DFT results

H3SBr (space group R3m, #160), +3% [1-100] uniaxial strain, lateral dimensions fixed by rVV10 -> lowest ω_opt(Γ) (< 0 if imaginary) 103.8 1/cm
Ta4CuNi2 (space group Cmmm, #65) by PET-OMat-S (machine-learned potential) -> lowest ω_opt(Γ) (< 0 if imaginary) 90.70 1/cm
CoPS (space group Pmn2_1, #31), [100] axis strained uniaxially by -1% by DFT-r2SCAN -> theoretical lowest direct bandgap 1.024 eV
ScRuNiAl (space group F-43m, #216) by DFT (LDA) -> formation energy -0.66 eV/atom
RhAsSe (space group P2_13, #198), +1.5% isotropic strain within the (111) plane by DFT-r2SCAN -> static εr 23.0
Ba2Ni2Pt (space group P-3m1, #164) by HISS -> DOS within ~0.4 eV of EF 0.566 states/eV per atom, maximum phonon frequency at Γ (simulation cell) 194.8 1/cm, formation energy referenced to the P-3m1 phases of Ba2Ni3 and Ba2Pt3 -84.43 meV per atom
ordered CuIn0.5Ga0.5O2 (space group P2/m, #10) by DFT-PBEsol (remark: doubtful) -> direction-averaged optical dielectric constant 5.804, mean phonon thermal conductivity κph at a temperature of 300 K 14.16 W/(m·K), isotopically pure lattice thermal conductivity κ_pure at 300 K, averaged over x, y and z 14.35 W/(m·K), long-wavelength refractive index n∞ averaged over polarisation directions 2.409
SrGeSSe (space group P4/mmm, #123) by TPSSh -> theoretical energy gap 1.15 eV